Simulation summary

formula & symmetry & system & expt. & method & result \\
\hline
LiAl5S8 & I-4m2 & - & Li0.5Al2.5S4 (alloy, spinel, Fd-3m): density 2.65 g/cm³ (X-ray density) & DFT (r2SCAN) & theoretical density 2.12 g/cm³; atomization energy per atom 4.36 eV/atom \\
Ta3WN4 & P-6m2 & - & - & Meep, on r2SCAN & dense-line contrast of the mask 98.9 %; mask's best-focus shift between two pitches 7.2 nm \\
tetragonal Hf$_2$As$_3$(001) surface & P4/nmm & - & - & r2SCAN+rVV10 & surface formation energy 0.92 J/m^2 \\
rhombohedral Pb$_2$TeI$_2$ & R$\bar{3}$m & wavelength: 630, thickness: 500, diameter: 5, bias: 0, gap: HSE06, bands: semilocal & - & a photodiode's simulation (drift-diffusion, with HSE06's gap and AMSET on r2SCAN's bands) & photodiode cut-off frequency 10.51 GHz; quantum efficiency η at λ = 630 nm 100 %; bandwidth-efficiency product 10.51 GHz; saturation photocurrent per unit area 2265.1 A/cm² \\
Hg2TeF5 & Fmm2 & - & - & r2SCAN+rVV10 & theoretical density 7.89 g/cm³; energy above the convex hull of competing phases 0 meV atom⁻¹; atomization energy per atom 2.80 eV/atom; density of states at the Fermi energy 0.05 per eV per atom \\
tetragonal Zn$_3$Al$_2$Ge$_3$P$_8$ & P$\bar{4}$ & temperature: 300 & - & hybrid DFT (HSE06) & κ$_L$,c (300 K, BTE, HSE06) 25.80 W/m·K; Δκ$_L$/κ$_L$ from natural to isotopically pure composition (HSE06, 300 K) 6.0 % \\
orthorhombic ordered In$_{0.5}$Ga$_{0.5}$N & Pmc2$_1$ & - & - & r2SCAN+rVV10 & shear modulus G 77 GPa; elastic modulus (E) 201 GPa \\
tetragonal Mg$_2$AlSbN$_4$ & I$\bar{4}$ & - & - & hybrid DFT (HSE06) & computed smallest direct gap 3.34 eV; computed energy gap including spin-orbit interaction 3.34 eV \\
tetragonal Be4AgCu5 & P4mm & spin-orbit: if heavy & - & linear response in r2SCAN & electron-phonon mass enhancement parameter λ 0.28 \\
triclinic PbC$_2$N$_2$H$_7$I$_2$Br & P1 & - & - & hybrid DFT (HSE06) & computed smallest direct gap 2.44 eV \\
hexagonal zirconium monoxide & - & - & - & DFT (r2SCAN) & theoretical density 6.92 g/cm³; energy above the convex hull of competing phases -42 meV atom⁻¹; atomization energy per atom 7.17 eV/atom; density of states at the Fermi energy 0.02 per eV per atom \\
rhombohedral aluminum oxide (Al$_2$O$_3$) & R3m & temperature: 300, grain: 1 & Al2O3 (R-3c): thermal conductivity 29 W/(m K) (99% alumina) & Boltzmann equation in the hybrid HSE06 & HSE06-BTE ⟨κ$_l$⟩ at 300 K 16.87 W/m·K; smallest principal value of the HSE06 BTE lattice thermal conductivity tensor at 300 K 16.64 W/m·K; κ$_L$,max/κ$_L$,min at 300 K (HSE06, BTE) 1.04; mean frequency-normalised phonon linewidth at 300 K from HSE06 Boltzmann transport 2.18 %; proportion of lattice thermal conductivity due to interband phonon tunnelling at 300 K (Boltzmann transport, HSE06) 3.00 %; average lattice thermal conductivity at 300 K for a grain size of 1 nm (BTE, HSE06) 2.45 W/m·K \\